First-principles data

r²SCAN gives In₃Ga₂AlP₆ in Cm, No. 8 a m_h* (harmonic average over directions) of 0.280 m_e.